We ran PBEsol+D3(BJ) on Li4SiGeS6 (Cm) and found that its E_f is -1.10 eV/atom.

When Mg5MnS6 (C2/m) is calculated with r2SCAN, the E_f is -1.59 eV/atom.